DFT (PBEsol) gives FeCoPt (space group Cmcm) a net magnetic moment of 1.62 μB per atom.

PET-OMAD-S (machine-learned potential) predicts that tetragonal VW2Ta2C5 (space group I4/mmm) has a bulk modulus of 312 GPa.